Calculated properties

## monoclinic digallium trisulfide [#9]
DFT (PBEsol) results
formation energy: -0.68 eV/atom
experiment: formation enthalpy = -122.8 kcal/mol (298 K)